Calculated properties

formula & symmetry & system & functional & remark & result & measured \\
\hline
Ni3Cd3Te4 & Pm & -1.6% biaxial strain in the (010) plane & PBEsol & - & cell length a 6.281 Å; unit-cell parameter b 4.046 Å; unit-cell parameter c 8.591 Å; density 7.843 g cm⁻³; ⟨d$_{NN}$⟩ 2.569 Å; minimum distance from Cd to its nearest neighbors 2.539 Å & - \\
ordered Ta$_{1.5}$Nb$_{1.5}$C$_{2}$ & P3m1 & - & rSCAN & doubtful: the average over energy may be far from the value at the Fermi level itself, and can even change the other way & density of states N(E) averaged over approximately E$_{F}$ ± 0.2 eV 0.588 states/eV per atom & - \\
tantalum niobium chromium carbide (Ta$_{4}$NbCrC$_{4}$) & C2/m & - & PBE & - & ⟨d⟩ from the Cr site to its 6 NNs 2.188 Å & - \\
In$_{3}$Al$_{2}$P$_{2}$As$_{3}$ & R3m & - & MACE-MPA-0 (machine-learned potential) & - & compression modulus 66 GPa & - \\
PdAg2ZnAl4 & Amm2 & - & PBEsol & - & longest Ag bond length in the first coordination shell 2.996 Å & - \\
intermetallic ScLi$_{2}$ & I4/mmm & - & PW91 & without LO-TO splitting & ω$_{max}$(Γ) 385 cm⁻¹ & - \\
ordered Ge$_{1.5}$Si$_{1.5}$N$_{4}$ & R3 & - & PBE & - & Voigt–Reuss–Hill shear modulus 122.1 GPa; isotropic Young's modulus in the Voigt–Reuss–Hill (VRH) scheme 308.7 GPa; second-order elastic constant C$_{11}$ 410.7 GPa; second-order elastic constant C$_{12}$ 133.5 GPa; second-order elastic constant C$_{13}$ 104.9 GPa & - \\
yttrium scandium chloride (YScCl$_{6}$) & R3 & - & PET-OMat-S+D3(BJ) (machine-learned potential) & - & cell volume per atom 27.8 Å³/atom & - \\
rock-salt CsF & Fm-3m & - & PBEsol & - & cell length a 5.944 Å; density 4.804 g cm⁻³; ⟨d$_{NN}$⟩ 2.972 Å; minimum distance from F to its nearest neighbors 2.972 Å; longest F bond length in the first coordination shell 2.972 Å & a = 6.01 Å (rock-salt, 298 K), density 4.64 g/cm³ (single crystal) \\
intermetallic RhNiCu & P3m1 & - & LDA & - & total magnetic moment per atom 0.36 μB per atom & - \\
L11 NiCu & R-3m & - & PBE & - & cell volume per atom 11.3 Å³/atom & - \\
CoAgCuAl & I-4m2 & - & EAM (force field) & - & compression modulus 128 GPa & - \\
tantalum molybdenum carbide (TaMoC$_{2}$) & P4/mmm & -2% uniaxial strain along [110] & PET-MAD-S 1.6 (machine-learned potential) & - & cell volume per atom 10.6 Å³/atom & - \\
hafnium niobium titanium oxide (HfNbTi$_{2}$O$_{8}$) & Cmm2 & - & WC & - & computed bandgap 0.00 eV & - \\
intermetallic Na$_{2}$MgSn & P6$_{3}$/mmc & - & PET-OMat-S (machine-learned potential) & without LO-TO splitting & ω$_{max}$(Γ) 228 cm⁻¹ & - \\
half-Heusler TiNiSi & - & - & PBE & - & average electron effective mass 0.92 m0 & - \\